formula, system, functional, remark, log10(k_Eyring/s⁻¹) per bond at 80 °C in pure water, log10(k_Eyring/s⁻¹) per bond at 160 °C in pure water
Ge-Si bond-breaking step in wet etching of SiGe (modeled by the Ge(SiH3)(OH)2-SiH3 cluster) by liquid water, "1 further explicit water, in pure water, direct path with no adduct", ωB97M-V/C-PCM//B3LYP-D4, this method missed its lab check; the change with temperature is unreliable; ωB97M-V's barriers for Ge and SiGe are far above those from measured etch rates, -13.0, -9.4